Computed values

Compound; System; Functional; Remark; Result
initially clean Ir(100) after adsorption of 10.2 N atoms per nm²; reaction N(g) → N(surface), 1.18 nm² supercell; RPBE//r²SCAN+rVV10; "r2SCAN+rVV10 missed its lab check; a rebuilt layer, which a real surface needn't reach"; mean reaction energy (from zero up to this coverage) -4.52 eV
initially clean Ru(10-10) after adsorption of 2.2 I atoms per nm²; reaction HI(g) → I(surface) + 1/2 H2(g), 0.92 nm² supercell; r²SCAN+rVV10; "this method missed its lab check; r2SCAN+rVV10's magnetism here may be an artefact"; mean reaction energy (from zero up to this coverage) -2.59 eV
initially clean Mo(100) after adsorption of 20.2 H atoms per nm²; reaction 1/2 H2(g) → H(surface), 0.79 nm² supercell; RPBE//r²SCAN+rVV10; "r2SCAN+rVV10 missed its lab check; r2SCAN+rVV10's magnetism here may be an artefact"; "mean reaction energy (from zero up to this coverage) -0.47 eV; mean reaction energy (from 15.2 per nm² up to this coverage) -0.45 eV"